First-principles data

When monoclinic Sr₂VP₃O₁₂ (space group No. 15) is calculated with r2SCAN with spin–orbit coupling, the SOC-corrected r2SCAN band gap is 1.24 eV.

When monoclinic BaAs₂S₄ (space group No. 14) is calculated with r2SCAN with spin–orbit coupling, the SOC-corrected r2SCAN band gap is 1.64 eV.